DFT results

| compound | symmetry | case | method | remark | average DOS within approximately ±0.2 eV of the Fermi level [states/eV per atom] |
|---|---|---|---|---|---|
| triclinic Au₄InSi | P1̄, No. 2 | (100) facet, d_slab = 13.4 Å | SG4 | doubtful: the cells may differ in a second way, such as a distortion that only some of them made, so their differences needn't come from the stated change | 0.333 |
| Y2Sb | Pnma | (001) surface, 14.4 Å film | DFT (r2SCAN) | - | 1.120 |
| tetragonal Sc₂RuZn₂ | I4/mmm, No. 139 | (110) facet, d_slab = 6.8 Å | DFT (PBEsol) | doubtful | 0.594 |
| orthorhombic PtAg | Pmmn, No. 59 | (010) facet, d_slab = 4.7 Å | DFT (LDA) | - | 0.692 |